crystal, case, method, remark, "Rice-Wang embrittlement energy per solute atom, signed negative for embrittlers and positive for cohesion enhancers, solute ending up on the TiN fracture surface [eV]", "solute effect on work of separation, ΔW_sep per unit area, solute on the TiN cleavage surface [J/m²]"
B at the coincidence boundary between Mo (110) and TiN (001), "one solute per 0.84 nm² of interface, lattice-matched at 12:10 surface cells with a 26.2° twist, mismatch strain of -1.9% and -4.1% taken up by TiN", r²SCAN, "this method missed its lab check; an idealized interface, with no sites tried inside the TiN; the fracture surfaces are metastable", 4.07, 0.77